First-principles data

1. KLi2AlSi4O10F2 in C2: r²SCAN+rVV10 bulk modulus 68 GPa
2. Ag2IrGa in P4/nmm: r2SCAN meta-GGA formation energy -0.1 eV/atom
3. Sc2CrFe3 in P63/mmc: r2SCAN meta-GGA volume 15 Å³/atom
4. LiY in Pm-3m: r2SCAN meta-GGA magnetic moment 0.0 μB/atom
5. monoclinic ruthenium(III) oxide in No. 15: r2SCAN meta-GGA magnetic moment 0.0 μB/atom
6. tetragonal Mn2 O5 Si1 in No. 88: r2SCAN meta-GGA largest atomic moment 3.22 μB, magnetisation 0.00 T, lead of parallel spins over the best other order -52 meV per magnetic atom
7. trigonal NiScGa₂S₅ (nickel scandium gallium sulfide) in No. 156: rev-vdW-DF2 density 3.75 g/cm³, energy above competing phases 27 meV/atom, states at Fermi level 0.19 per eV per atom
8. tetragonal Mn2 O3 S2 Y2 in No. 119: r2SCAN meta-GGA magnetic moment 0.0 μB/atom
9. tetragonal Mn₃Be intermetallic in No. 139: r2SCAN meta-GGA largest atomic moment 3.31 μB, magnetisation 0.67 T, size of the spin polarisation at Fermi level 61 %, lead of parallel spins over the best other order -240 meV per magnetic atom
10. cubic Na₂MnCoH₆ (sodium manganese cobalt hydride) in No. 225: r2SCAN meta-GGA shear modulus 47 GPa, Young's modulus 115 GPa
11. triclinic Ca2 Si1 Sn1 Te6 in No. 2: r2SCAN meta-GGA formation energy -0.8 eV/atom
12. monoclinic HfNiAs₂ (hafnium nickel arsenide) in No. 12: r²SCAN+rVV10 volume 18 Å³/atom
13. orthorhombic Cu₂MoO₃ (copper molybdenum oxide) in No. 71: r2SCAN meta-GGA density 6.49 g/cm³, energy above competing phases 313 meV/atom, cohesive energy 4.73 eV/atom, states at Fermi level 0.26 per eV per atom
14. trigonal BaLaO₂ (barium lanthanum oxide) in No. 164: r2SCAN meta-GGA volume 22 Å³/atom
15. orthorhombic As2 Co1 Ga3 Ge1 Ni5 in No. 31: r2SCAN meta-GGA formation energy -0.3 eV/atom
16. orthorhombic Fe6 Ga1 In4 Mn1 O18 in No. 58: r²SCAN+U+rVV10 volume 11 Å³/atom
17. orthorhombic tantalum(V) nitride in No. 63: HSE06 hybrid DFT calculated band gap 2.3 eV
18. monoclinic Mo1 Se1 Te1 in No. 8: r²SCAN+rVV10 magnetic moment 0.0 μB/atom
19. orthorhombic N2 O7 Ru1 in No. 71: r²SCAN+rVV10 magnetic moment 0.0 μB/atom
20. tetragonal Cu₃FeIn₂Te₆ (copper iron indium telluride) in No. 115, (0 0 1) facet: r²SCAN+rVV10 surface energy 0.3 J/m2
21. cubic Sr₃Sn intermetallic in No. 221: r2SCAN meta-GGA density 4.15 g/cm³, energy above competing phases 119 meV/atom, cohesive energy 2.61 eV/atom, states at Fermi level 0.20 per eV per atom
22. TeSeO6 in R-3: diffusion Monte Carlo on cohesion (with LDA's fixed nodes, against r²SCAN+rVV10) correction by diffusion Monte Carlo to the cohesive energy -0.38 eV per atom
23. monoclinic Cr2 O8 P2 Zn1 in No. 15: r²SCAN+U largest atomic moment 3.14 μB, magnetisation 0.00 T, lead of parallel spins over the best other order -23 meV per magnetic atom
24. Cu4VO4 in I-4m2: r²SCAN+U volume 15 Å³/atom